First-principles data

According to PBE0, monoclinic titanium orthosilicate (space group C2) has a calculated min. direct gap of 6.180 eV.